## tetragonal HfO2:Ca,Nb (P42/nmc, 3.12% Ca and 6.25% Nb relative to all cations), fully relaxed, single Hf29Nb2CaO64 SQS
DFT (LDA) results
remark: not checked against measurements; the tetragonal cell is distorted, and is tetragonal only on average
mean optical permittivity: 5.29

## tetragonal (P42/nmc) Hf0.5Zr0.5O2 with Lu on 12.5% of the cation sites and Ta on 12.5% of the cation sites, stress-free, one quasi-random Hf12Zr12Lu4Ta4O64 cell
DFT-HSE06 results
remark: not checked against measurements
mean optical permittivity: 4.56